With DFT-HSE06, we obtain for a (1 0 0)-oriented surface of V₇Rh (I4/mmm) (6.3 Å thick layer) (remark: doubtful: it includes the strain energy of another functional's geometry) a surface energy of 3.00 J m-2.
Calculations on a (1 0 1)-oriented surface of TiVGe (P4/nmm) (9.5 Å thick layer) with DFT-PBEsol yield a surface energy of 2.87 J m-2.
Calculations on a (112̄0)-oriented surface of AgAlSe₂ (P3m1) (3.7 Å thick layer) with DFT-r2SCAN yield a surface energy of 0.02 J m-2.
Calculations on a (112̄0)-oriented surface of Ti₂AlC (R3m) (9.1 Å thick layer) with PET-OMat-S (machine-learned potential) yield a surface energy of 2.23 J m-2.